{"compound": "alpha-Al2O3", "system": "Hf–C defect pair (Hf(Al)–C(O)), charge 0, spin 1/2, about C1 symmetry, nucleus: O with 4 Al at 1.87 to 1.94 Å, 2.83 Å from the atom with the most spin", "method": "PBEsol on HSE06 geometries", "remark": "the sign means little, as η is near 1", "CQ(¹⁷O) [MHz]": 2.01}
{"compound": "polar orthorhombic HfO2", "space_group": "Pca2_1, orthorhombic", "system": "O–Zr defect pair (O(i)–Zr(Hf)), charge +1, spin 1/2, about C1 symmetry, nucleus: O with 1 O at 1.31 Å, 1 Hf at 2.14 Å and 1 Zr at 2.20 Å, part of the defect and with the most spin", "method": "DD-PBE0 on HSE06 geometries", "remark": "this charge is never the stable one; the electron may be partly the host's own; the sign means little, as η is near 1", "CQ(¹⁷O) [MHz]": -12.9}
{"compound": "zircon-type HfSiO4", "system": "Sc at the Hf position (Sc(Hf)), charge 0, spin 1/2, about C1 symmetry, nucleus: O with 1 Si at 1.63 Å, 1 Sc at 2.17 Å and 1 Hf at 2.20 Å, 2.62 Å from the atom with the most spin", "method": "r2SCAN on HSE06 geometries", "remark": "a lower, rearranged state exists; the sign means little, as η is near 1", "CQ(¹⁷O) [MHz]": 2.96}
{"compound": "HfZrO4", "space_group": "Pc", "system": "Al on Hf's site next to F on O's site, polar orthorhombic phase, Hf and Zr in alternate (001) planes, charge +1, spin 1/2, on the O site with 2 Hf and 1 Zr at a mean 2.11 Å, about C1 symmetry, nucleus: O with 2 Zr at 2.04 to 2.16 Å and 1 Hf at 2.05 Å, 2.7 Å from the atom with the most spin", "method": "r2SCAN on HSE06 geometries", "remark": "a lower, rearranged state exists", "CQ(¹⁷O) [MHz]": -1.66, "Voronoi atomic spin population ρ [electrons]": 0.051}
{"compound": "monoclinic ZrO2", "space_group": "P21/c", "system": "Ti on Zr's site next to interstitial O, charge +1, spin 1/2, about C1 symmetry, nucleus: O with 1 O at 1.35 Å, 1 Ti at 2.11 Å and 2 Zr at 2.37 to 2.42 Å, 1.35 Å from the atom with the most spin", "method": "r2SCAN on HSE06 geometries", "CQ(¹⁷O) [MHz]": -14.7, "Voronoi atomic spin population ρ [electrons]": 0.234}